Calculated properties

Q: What does r2SCAN give for SiTeO5 (C2/c)?
A: The volumetric mass density is 4.50 g/cc, the E_hull (compound itself excluded from the hull) is 29 meV per atom and the E_coh is 4.82 eV atom⁻¹.

Task: estimate the r2SCAN result for Hf2SnN MAX phase.
Answer: volumetric mass density 12.24 g/cc, E_hull (compound itself excluded from the hull) 65 meV per atom, E_coh 6.28 eV atom⁻¹ and electronic density of states at the Fermi level N(EF) 0.37 per eV per atom

Q: What does r2SCAN+rVV10 give for Al23O7 (C2/m, #12)?
A: The volumetric mass density is 2.88 g/cc, the E_hull (compound itself excluded from the hull) is 81 meV per atom, the E_coh is 4.77 eV atom⁻¹ and the electronic density of states at the Fermi level N(EF) is 0.22 per eV per atom.

Q: What does r2SCAN give for RaPd5 (Pnma, #62)?
A: The volumetric mass density is 9.98 g/cc, the E_hull (compound itself excluded from the hull) is 55 meV per atom, the E_coh is 3.90 eV atom⁻¹ and the electronic density of states at the Fermi level N(EF) is 0.85 per eV per atom.

Q: What does r2SCAN give for Ca2AsN (I4/mmm, #139)?
A: The volumetric mass density is 3.25 g/cc, the E_hull (compound itself excluded from the hull) is 58 meV per atom, the E_coh is 4.05 eV atom⁻¹ and the electronic density of states at the Fermi level N(EF) is 0.44 per eV per atom.

Task: estimate the r2SCAN result for PdGaSn (F-43m, #216).
Answer: volumetric mass density 8.19 g/cc, E_hull (compound itself excluded from the hull) 48 meV per atom, E_coh 3.79 eV atom⁻¹ and electronic density of states at the Fermi level N(EF) 0.33 per eV per atom

When NOF (solid) is measured, the density is 1.719 g/cm³ (solid, below melting point).
Task: estimate the r2SCAN+rVV10 result for NOF (P212121).
Answer: volumetric mass density 2.03 g/cc, E_hull (compound itself excluded from the hull) -14 meV per atom and E_coh 3.35 eV atom⁻¹

Q: What does r2SCAN give for La16PtIr15O48 (P-1)?
A: The volumetric mass density is 9.86 g/cc, the E_hull (compound itself excluded from the hull) is 87 meV per atom and the E_coh is 6.12 eV atom⁻¹.

Q: What does r2SCAN+rVV10 give for HgZnTe2 (I-42d, #122)?
A: The volumetric mass density is 6.92 g/cc, the E_hull (compound itself excluded from the hull) is 3 meV per atom and the E_coh is 2.18 eV atom⁻¹.

Task: estimate the r2SCAN result for NaHf3Zr6Al6C12Bi2 (R-3m, #166).
Answer: volumetric mass density 7.28 g/cc, E_hull (compound itself excluded from the hull) 28 meV per atom, E_coh 6.43 eV atom⁻¹ and electronic density of states at the Fermi level N(EF) 0.18 per eV per atom

Q: What does r2SCAN give for Th2Pd6B (Fm-3m)?
A: The volumetric mass density is 11.73 g/cc, the E_hull (compound itself excluded from the hull) is 155 meV per atom, the E_coh is 5.45 eV atom⁻¹ and the electronic density of states at the Fermi level N(EF) is 0.37 per eV per atom.

Task: estimate the r2SCAN+U result for Cs3TlMo2(SO4)6 (P-3, #147).
Answer: volumetric mass density 3.93 g/cc and E_hull (compound itself excluded from the hull) 2 meV per atom